orthorhombic cadmium(II) telluride (Pbca, No. 61) by HSE06+D3 → total magnetic moment per atom 0.00 μ_B/atom
NbAuSn2 (P6/mmm) by DFT-r2SCAN → total magnetic moment per atom 0.00 μ_B/atom
tetragonal Cu1 Si1 V1 (I4/mmm, No. 139) by DFT-r2SCAN → total magnetic moment per atom 0.00 μ_B/atom
tetragonal B2 Mg3 N4 (P42/n, No. 86) by DFT-r2SCAN → total magnetic moment per atom 0.00 μ_B/atom
monoclinic Ga1 O2 Sc1 (C2/m, No. 12) by DFT-r2SCAN → total magnetic moment per atom 0.00 μ_B/atom
tetragonal Co1 N4 Nb1 Sr3 (P-42m, No. 111) by DFT-r2SCAN (remark: the magnetic order is undecided) → total magnetic moment per atom 0.22 μ_B/atom
monoclinic F6 N1 S2 Sb1 (C2/m, No. 12) by r2SCAN+rVV10 → total magnetic moment per atom 0.00 μ_B/atom
orthorhombic Al5 Fe2 Ge3 (Pmma, No. 51) by DFT-r2SCAN → total magnetic moment per atom 0.00 μ_B/atom
orthorhombic As2 Ga2 Zn1 (Pmm2, No. 25) by r2SCAN+rVV10 → total magnetic moment per atom 0.00 μ_B/atom
monoclinic Se5 Sn1 Zr2 (Cm, No. 8) by r2SCAN+rVV10 → total magnetic moment per atom 0.00 μ_B/atom
orthorhombic Mn1 Ni10 V4 (Immm, No. 71) by DFT-r2SCAN (remark: the magnetic order is undecided) → total magnetic moment per atom 0.12 μ_B/atom
orthorhombic C3 Fe6 Ge2 Lu3 Si1 (Cmcm, No. 63) by DFT-r2SCAN → total magnetic moment per atom 0.00 μ_B/atom
K2MgSn (P63/mmc) by DFT-r2SCAN → total magnetic moment per atom 0.00 μ_B/atom
HfTi2O5 (Cc) by r2SCAN+U → total magnetic moment per atom 0.00 μ_B/atom
monoclinic Al1 Ga1 Ni3 (C2/m, No. 12) by DFT-r2SCAN → total magnetic moment per atom 0.00 μ_B/atom
monoclinic B1 Co1 O5 Ru1 (P21, No. 4) by r2SCAN+U → total magnetic moment per atom 0.00 μ_B/atom
cubic Ca3 Cd1 Se4 (Pm-3m, No. 221) by r2SCAN+rVV10 → total magnetic moment per atom 0.00 μ_B/atom
GeTcO4 (P2/c) by DFT-r2SCAN → total magnetic moment per atom 0.00 μ_B/atom
Mg2Ru2O7 (I4122) by DFT-r2SCAN → total magnetic moment per atom 0.00 μ_B/atom
InAlNbSe5 (P-1) by r2SCAN+rVV10 (remark: the magnetic order is undecided) → total magnetic moment per atom 0.12 μ_B/atom
ThC (Cmcm) by DFT-r2SCAN → total magnetic moment per atom 0.00 μ_B/atom
rhombohedral Cd1 Te5 Zn4 (R3m, No. 160) by HSE06+D3 → total magnetic moment per atom 0.00 μ_B/atom
cubic mercury oxide (F-43m, No. 216) by r2SCAN+rVV10 → total magnetic moment per atom 0.00 μ_B/atom
orthorhombic In2 Mg1 O5 Sr1 (Pnnm, No. 58) by DFT-r2SCAN → total magnetic moment per atom 0.00 μ_B/atom